Simulation summary

* WZ AlAs, under biaxial strain of +1% in the (0001) plane: revPBE+D3(BJ) strain energy per atom 2.334 meV per atom, average in-plane normal stress (+ tensile, − compressive) 1.674 GPa
* CoIr3Ni2Si3 (space group I-4m2): PBEsol density of electronic states g(E) within roughly 0.2 eV on either side of the Fermi level 1.069 states/eV per atom, spin polarisation near the Fermi level -27.25 %, maximum spin magnetic moment on a single atom 0.781 μB
* Ca2O (space group R-3m): PBE+D3(BJ) density of electronic states g(E) within roughly 0.2 eV on either side of the Fermi level 0.394 states/eV per atom, average Fermi velocity 2.265 10⁵ m/s
* KCaWNbO6 (space group F-43m), under 7.5 GPa pressure: LAK density of electronic states g(E) within roughly 0.2 eV on either side of the Fermi level 0.230 states/eV per atom
* ordered Ge0.75Si0.25O2 (space group P2/m), under biaxial strain of +1% in the (100) plane: r2SCAN electron effective mass m* 0.30 mₑ
* ordered HgSe0.25Te0.75 (space group R3m), under biaxial strain of -3% in the (0001) plane: PBEsol cell parameter a 4.411 Å, cell length c 45.63 Å, crystal density 8.189 g/cm3, average distance from each atom to its closest neighbor 2.732 Å, minimum first-shell coordination distance d_min of Se 2.636 Å, d_max from Se to its first coordination shell 2.686 Å
* Y3InN4 (space group R-3m): PBE formation energy from the elements -1.19 eV per atom
* ordered Ta0.5Nb0.5VSi2 (space group Pmmm), with the lattice vectors of TaZr2NbSi4: PBEsol density of electronic states g(E) within roughly 0.2 eV on either side of the Fermi level 0.740 states/eV per atom